Computed values

Compound	Space group	Method	Result
IrNiNaF6	P-31c	r²SCAN+U	dNN(Ir–F) 2.02 angstrom; dNN(Ni–F) 2.02 angstrom; dNN(Na–F) 2.29 angstrom
AlNiLaN	P4/nmm	r2SCAN	dNN(Al–N) 1.89 angstrom; dNN(Ni–Al) 2.36 angstrom; dNN(La–N) 2.46 angstrom